DFT results

a single Pt adatom on bare TiC(100), unreacted with the surface by PBEsol (remark: the same calculation in r2SCAN+rVV10 missed its lab check; the program warned about an electronic state) => binding energy against the free atom (positive if bound) 5.13 eV